Formula & Symmetry & Functional & V/N [Å^3/atom] \\
\hline
Al3P2N & I-4m2 & PBEsol & 16.4 \\